Computed values

r²SCAN run on Ge4 Si3 Ta1 [#6] finished: min. optical phonon freq. at Γ (imag. as negative) = 24.22 cm-1
r²SCAN run on rhombohedral potassium niobate, (11-20)-plane biaxial strain: -1% finished: min. optical phonon freq. at Γ (imag. as negative) = 176.4 cm-1, mean electronic dielectric constant ε∞ = 4.976, n∞ (orientational average) = 2.231; vs measured: unstrained KNbO3 (Amm2): electronic permittivity 4.5 (single crystal, at 1060 nm, square of refractive index at 1.06 um), refractive index 2.3
GGA-PBEsol run on Se3 Sn2 Te1 Zn2 [#8] finished: min. optical phonon freq. at Γ (imag. as negative) = 37.75 cm-1
PET-OMat-S (machine-learned potential) run on As1 Li1 Na2 Se4 [#82] finished: min. optical phonon freq. at Γ (imag. as negative) = 31.83 cm-1
HSE run on Sn1 Ti2 [#194], at 4 GPa finished: min. optical phonon freq. at Γ (imag. as negative) = 98.53 cm-1
GGA-PBEsol run on Ra3Sr3Te2O4 [P-1] finished: min. optical phonon freq. at Γ (imag. as negative) = 31.38 cm-1, mean electronic dielectric constant ε∞ = 4.870, n∞ (orientational average) = 2.207
r²SCAN run on Mg2Cd2ZnSe5 [I-4m2] finished: min. optical phonon freq. at Γ (imag. as negative) = 37.44 cm-1, average κL at 300 K = 5.457 W/m·K, κL perpendicular to c at 300 K = 6.325 W/m·K, mean κ_lat of the monoisotopic crystal at T = 300 K = 5.632 W/m·K
r²SCAN run on Br4 Cs3 Fr1 [#65] finished: min. optical phonon freq. at Γ (imag. as negative) = 21.61 cm-1
PET-OMat-S (machine-learned potential) run on Ag2 Ba1 Ge1 S1 Se3 [#1], under uniaxial strain of -1% in the [100] direction finished: min. optical phonon freq. at Γ (imag. as negative) = 34.79 cm-1
HSEsol run on As2 Cd1 Mg1 P2 Sn2 [#1], under uniaxial strain of +1.5% in the [100] direction finished: min. optical phonon freq. at Γ (imag. as negative) = 62.42 cm-1
DFT-LDA run on Ag3VSSe3 [R3m] finished: min. optical phonon freq. at Γ (imag. as negative) = 29.45 cm-1
HSE run on Al1 Ni1 Sc2 [#123] finished: min. optical phonon freq. at Γ (imag. as negative) = 120.7 cm-1
HSE run on SrCaAg2Ni2Si4 [C222] finished: min. optical phonon freq. at Γ (imag. as negative) = 55.94 cm-1
GGA-PBEsol run on Ta2MoCN2 [Ama2] finished: min. optical phonon freq. at Γ (imag. as negative) = 134.5 cm-1, dimensionless electron–phonon coupling λel-ph = 0.168, electron MFP at 300 K = 15.85 nm
DFT-LDA run on L10 NiFe, (110)-plane biaxial strain: +1.5% finished: min. optical phonon freq. at Γ (imag. as negative) = 196.2 cm-1
r²SCAN run on magnesium cyanamide [#194], [1-100], [0001] shear strain component = +6.75% finished: min. optical phonon freq. at Γ (imag. as negative) = 52.91 cm-1, mean electronic dielectric constant ε∞ = 3.231, n∞ (orientational average) = 1.797
GGA-PBEsol run on Mg1 Ni1 O2 [#141], (001)-plane biaxial strain: +1% (remark: not the ground state) finished: min. optical phonon freq. at Γ (imag. as negative) = 183.8 cm-1
optB88-vdW run on ordered Mo0.25W0.75 [#71] finished: min. optical phonon freq. at Γ (imag. as negative) = 121.8 cm-1
r²SCAN run on ordered Hf0.5Zr0.5Ag [#99] finished: min. optical phonon freq. at Γ (imag. as negative) = 115.9 cm-1
BEEF-vdW run on C3IN [P21/m] finished: min. optical phonon freq. at Γ (imag. as negative) = 23.31 cm-1
GGA-PBEsol run on Ag3 Au1 Se2 [#155] finished: min. optical phonon freq. at Γ (imag. as negative) = 21.21 cm-1
r²SCAN run on ordered In0.75Ga0.25Sb [#121] finished: min. optical phonon freq. at Γ (imag. as negative) = 44.07 cm-1, average κL at 300 K = 12.40 W/m·K, κL perpendicular to c at 300 K = 12.66 W/m·K, c-axis component of the lattice thermal conductivity tensor at 300 K = 11.90 W/m·K, mean κ_lat of the monoisotopic crystal at T = 300 K = 12.47 W/m·K
r²SCAN run on Ag3 Na1 S4 Zr1 [#215] finished: min. optical phonon freq. at Γ (imag. as negative) = 37.47 cm-1, mean electronic dielectric constant ε∞ = 4.760, n∞ (orientational average) = 2.182, linear birefringence (e-ray index minus o-ray index) = 0.000
rVV10 run on Hf3 S1 Se2 Te3 [#156] finished: min. optical phonon freq. at Γ (imag. as negative) = 17.68 cm-1